{"compound": "wurtzite aluminum nitride", "space_group": "P6_3mc", "system": "complex of a Ca dopant on an Al site and a Zn dopant on an Al site, charge -1, spin 1/2, about Cs symmetry", "method": "r2SCAN on HSE06 geometries", "net spin on all the Al atoms [electrons]": 0.00, "net spin on all the Ca atoms [electrons]": 0.04, "net spin on all the N atoms [electrons]": 0.94, "net spin on all the Zn atoms [electrons]": 0.02}
{"compound": "sapphire (aluminum oxide)", "system": "complex of a Ca dopant on an Al site and an O vacancy, charge 0, spin 1/2, about C1 symmetry", "method": "PBEsol on HSE06 geometries", "net spin on all the Al atoms [electrons]": 0.52, "net spin on all the Ca atoms [electrons]": 0.18, "net spin on all the O atoms [electrons]": 0.30}